DFT results

compound	case	theory	remark	log10 of the uptake rate on oxidised Ru over that on HfO2 (150 °C)	log10 of the uptake rate on oxidised Ru over that on HfO2 (250 °C)	log10 of the uptake rate on oxidised Ru over that on HfO2 (350 °C)
disordered RuO2 layer on Ru(0001), with 3.8 OH per nm² (a model of ruthenium's native oxide) versus amorphous HfO2 with 6.7 OH per nm²	initial uptake of tetrakis(dimethylamido)hafnium with no inhibitor, precursor at 10 Pa	transition-state theory on optB88-vdW//r2SCAN+rVV10 (no better than guessing on published processes)	r2SCAN+rVV10 missed its lab check on sticking probabilities; first steps on ideal surfaces, not a film's selectivity; one patch of a glass that a learned potential made; this approach missed its lab check on selectivity; uptake on oxidised Ru may be too high	0.0	0.0	0.0